Computed values

crystal  space group  case  functional  remark  result
B-niobia  #15  barium substitutional on niobium  DD-RSH-CAM  -  nearest-neighbour Ba–O distance, charge state -1 2.43 Å; magnitude of the Ba displacement from its lattice site for defect charge -1 0.55 Å; nearest-neighbour Ba–O distance, charge state -3 2.44 Å; magnitude of the Ba displacement from its lattice site for defect charge -3 0.48 Å
amorphous oxide of In and Ga in the atomic ratio 2:1  -  O atom (bonded to 4 In; 3.77 Å from the defect) at an O vacancy (charge 0; the missing O was bonded to 3 In and 1 Ga; nearest metals In at 2.0 Å, In at 2.1 Å, In at 2.1 Å, Ga at 2.3 Å and Ga at 4.0 Å)  LAK on r²SCAN geometries  such values missed their lab check; a learned potential made the glass; it may ionize in a larger cell  ¹⁷O quadrupole coupling constant (C_Q) -1.77 MHz
monoclinic hafnium dioxide  #14  zirconium substitutional on hafnium adjacent to a zirconium substitutional on hafnium, charge -1, spin 1/2, about C1 symmetry, nucleus: Zr with 7 O at 2.10 to 2.27 Å, part of the defect, 3.29 Å from the atom with the most spin  PBEsol on HSE06 geometries  hardly checked against measurements for such a metal; much of the isotropic part may be the PAW potential's error; the isotropic part is numerically unsure by about 3 MHz; the orbital term is left out, and may be large; the isotropic part lacks core polarization  ⁹¹Zr isotropic hyperfine coupling constant 30.3 MHz
reaction Sc(N(CH3)2)3* → Sc(CH3NCH2)(N(CH3)2)2* + H* on Al/Sc-terminated Al3Sc(111) precovered with 10.3 Sc per nm²  -  surface cell area 2.03 nm²  optB88-vdW//rev-vdW-DF2  the same calculation in rev-vdW-DF2 missed its lab check on clean surfaces' barriers; the program warned about an electronic state  activation energy (Ea) relative to the adsorbed reactant state 0.47 eV; apparent activation energy relative to the gas-phase reactant -4.24 eV; difference in gas-referenced transition-state energy between the covered and clean surfaces (covered − clean) -2.12 eV